Calculated properties

Li2SrMgF6 [R3]
functional: HSE06 hybrid DFT
calculated band gap: 9.49 eV

LuPt2 [Fd-3m]
functional: r2SCAN meta-GGA
volume: 18.1 Å³ per atom

Mn₂SeS [P6̄m2]
functional: HSE06 hybrid DFT
volume: 18.9 Å³ per atom

Li₄Sr₃Si₂N₆ [C2/m]
functional: HSE06 hybrid DFT
calculated least direct gap: 3.23 eV